Calculated properties

Crystal	Space group	System	Theory	Remark	Result
Ge15 Si1	Fmm2	Vac_Ge^{0} center (site 3 of 5), Ge-rich case, periodic cell with 32 atoms	DFT-PBEsol	doubtful	formation energy 2.41 eV
In	P63/m	-	DFT-HSE06	-	density of states within about 0.4 eV of the Fermi level 0.419 states/eV per atom
magnesium tin selenide (MgSn4Se5)	C2/m	-	DFT-PBEsol	-	computed band gap 0.00 eV
Cl1 Sb1 Se1	-	S_Se center in a sheet, 1 of 10 replaced	DFT-PBEsol	-	ionization energy 6.00 eV
cubic BaZrO3	Pm-3m	Si_O center, x_Si = 4.17%	DFT-r2SCAN	-	lattice constant a 4.256 Å; mean distance from the doped site to its 2 nearest neighbours 2.498 Å; change in volume per atom 3.627 %
Mg2Sc2Ag3 intermetallic	R-3m	(0001) slab, slab thickness = 7.1 Å	DFT-r2SCAN	doubtful	work function 3.72 eV
BaMgAsH	P4/nmm	-	DFT-HSE06	-	formation energy -0.94 eV/atom
magnesium manganese oxide (Mg3MnO4)	I4/mmm	(100) slab, slab thickness = 8.5 Å	DFT-PBEsol	not the ground state	density of states within about 0.2 eV of the Fermi level 0.042 states/eV per atom; spin polarisation near the Fermi level 93.72 %; largest spin moment on one atom 4.203 μB
Fe2 O7 P2	P21/c	(010) slab, slab thickness = 14.7 Å	DFT-r2SCAN	-	electron affinity 3.55 eV
Ir4Al intermetallic	-	film with its surfaces parallel to the (100) planes, ≈9-Å-thick layer, film plane {310} in the underlying cubic frame, outermost Ir exchanged for Pt	DFT (LDA)	-	density of states within about 0.2 eV of the Fermi level 0.866 states/eV per atom
Al1 Ga1 Ge1 O5	Cmc21	-	DFT-HSE06	doubtful: it includes the strain energy of another functional's geometry	energy of mixing from Ga2GeO5 and Al2GeO5 in the Cmcm structure 5.29 meV/atom
V5Mn6Ga intermetallic	C2/m	Ta_V center (site 2 of 3), 1 of 10 replaced	DFT-r2SCAN	doubtful	lattice constant a 7.336 Å; lattice constant b 12.74 Å; lattice constant c 4.243 Å; mean distance from the doped site to its 14 nearest neighbours 2.790 Å; change in volume per atom 0.795 %
Cd5 S1 Se3 Te2 Zn1	Pm	-	DFT-HSE06	doubtful: it includes the strain energy of another functional's geometry	energy of mixing from ZnCd5Se3Te3 and ZnCd5Se3S3 in the Pm structure 4.959 meV/atom
B2 Ca1 Nb1 O6	R-3	Li_i^{0} center, calculated in a cell of 40 atoms	DFT-r2SCAN	-	density of states within about 0.4 eV of the Fermi level 0.639 states/eV per atom
Hg2 Se4 Te1 Zn3	Imm2	-	MACE-MPA-0 (machine-learned potential)	-	bulk modulus 47 GPa
rubidium magnesium cadmium fluoride (Rb2MgCdF6)	P4/mmm	Cl_F center (next to 2 Cd), 1 of 18 replaced	DFT-PBEsol	-	computed widest gap near the Fermi level 4.282 eV; computed gap between filled and empty levels 4.282 eV
Nb3WMo2 intermetallic	Imma	(001) slab, slab thickness = 13.6 Å	DFT-PBEsol	-	density of states within about 0.2 eV of the Fermi level 0.850 states/eV per atom
inverse Heusler Mn2CoSb	-	-	DFT-PBEsol	-	density of states within about 0.2 eV of the Fermi level 0.790 states/eV per atom; mean Fermi velocity 1.268 10⁵ m/s; spin polarisation near the Fermi level 95.63 %; largest spin moment on one atom 2.948 μB
TiNb intermetallic	Pm-3m	(110) slab, slab thickness = 18.2 Å	DFT-HSE06	doubtful: it includes the strain energy of another functional's geometry	surface energy 1.86 J/m2
As1 In6 Sb5	C2	Vac_Sb^{0} center (site 3 of 5), calculated in a cell of 36 atoms	DFT-r2SCAN	-	mean outward shift of the defect site's first shell of neighbours -0.221 Å; largest shift of a host atom 0.706 Å
strontium ruthenium copper oxide (Sr2RuCuO6)	I4/m	-	DFT-r2SCAN	doubtful: it relaxed to a cell whose proportions differ from the given one's by over 8%	net magnetic moment 0.40 μB/atom
lanthanum ruthenium aluminum oxide (La2RuAlO6)	R-3	(11-20) slab, slab thickness = 5.5 Å	SevenNet-0 (machine-learned potential)	-	surface energy 0.92 J/m2
Nb14PtSn	Cmmm	-	DFT (LDA)	-	density of states within about 0.4 eV of the Fermi level 1.007 states/eV per atom
yttrium boride (YB6)	Pm-3m	W_Y center, 1 of 4 replaced	r2SCAN+rVV10	-	substitution energy 6.26 eV
TiTa intermetallic	P4/nmm	(100) slab, slab thickness = 11.4 Å	DFT-r2SCAN	-	density of states within about 0.2 eV of the Fermi level 1.492 states/eV per atom
scandium hafnium phosphide (Sc2HfP2)	P4/mbm	(101) slab, slab thickness = 12.7 Å	DFT-HSE06	-	work function 3.66 eV
N1 O1 Zr3	R-3	-	DFT-PBEsol	-	density of states within about 0.4 eV of the Fermi level 0.450 states/eV per atom
BaIr2In9	P6/mmm	Cd substituting for In (10-fold site), 1 in 18	DFT-HSE06	-	density of states within about 0.4 eV of the Fermi level 0.178 states/eV per atom
Pb7 S5 Se1 Te1	Imm2	Vac_S^{0} center (site 2 of 5), 28-atom host supercell, chemical potentials taken from the elemental phases	SevenNet-l3i5 (machine-learned potential)	-	formation energy 1.70 eV
Cu2InAlS4	I-42m	-	PET-MAD-S 1.6 (machine-learned potential)	-	bulk modulus 76 GPa
HfNb3CN2	Imm2	(100) surface, 11.0 Å film	DFT-r2SCAN	-	work function 3.13 eV
Ca2Ir3ZnGa4 intermetallic	P-4m2	Cd_Ga center (site 2 of 3), 1 of 16 replaced	DFT-r2SCAN	-	substitution energy 1.40 eV